Calculated properties

crystal  space group  functional  result
Ba  Im-3m  DFT-r2SCAN  mean Bader basin volume V_Bader of Ba 65.0 Å^3
RaSe2  C2/c  r2SCAN+rVV10  mean Bader basin volume V_Bader of Ra 32.3 Å^3; mean Bader basin volume V_Bader of Se 37.1 Å^3
Y2Pt2Si3  Cmcm  DFT-r2SCAN  mean Bader basin volume V_Bader of Y 14.7 Å^3; mean Bader basin volume V_Bader of Pt 21.8 Å^3; mean Bader basin volume V_Bader of Si 17.6 Å^3
Y4ZnBi  F-43m  DFT-r2SCAN  mean Bader basin volume V_Bader of Y 22.5 Å^3; mean Bader basin volume V_Bader of Zn 36.9 Å^3; mean Bader basin volume V_Bader of Bi 42.8 Å^3